Calculated properties

With r2SCAN, we obtain for Ti4N3 (Cmmm) a N(E) within ~0.2 eV of EF of 0.511 states/eV per atom. With r2SCAN, we obtain for Sc4AsSe3 (Cmmm) (+3% uniaxial strain along [010], other dimensions held) a N(E) within ~0.2 eV of EF of 0.502 states/eV per atom, a total energy per atom referenced to zero strain of 9.589 meV/atom and a σ (uniaxial, tension positive) of 4.814 GPa. With TM, we obtain for In3Te4 (R-3m) (+3% uniaxial strain along [0001]) a N(E) within ~0.2 eV of EF of 0.205 states/eV per atom. Calculations on Cs2NaAgF6 (Fm-3m) with PBEsol (remark: doubtful: the average over energy may be far from the value at the Fermi level itself, and can even change the other way) yield a N(E) within ~0.2 eV of EF of 0.934 states/eV per atom. Calculations on NbRu4Al3 (Cmmm) (+0.8% biaxial strain in the (100) plane) with HISS yield a N(E) within ~0.2 eV of EF of 0.216 states/eV per atom. With LDA, we obtain for Li7Au2 (P-31m) a N(E) within ~0.2 eV of EF of 0.330 states/eV per atom. Calculations on HfMoCo2Si4 (Pmmm) with HSE06 yield a N(E) within ~0.2 eV of EF of 0.272 states/eV per atom, a VRH shear modulus G of 38.01 GPa, an E_Hill of 106.7 GPa, a Poisson's ratio (Voigt–Reuss–Hill average) of 0.404, a polycrystalline longitudinal sound velocity of 5.431 km s⁻¹ and a transverse wave speed cT in a polycrystalline solid of 2.181 km s⁻¹. With LDA, we obtain for In3GaAs3Bi (P4/mmm) a N(E) within ~0.2 eV of EF of 0.533 states/eV per atom.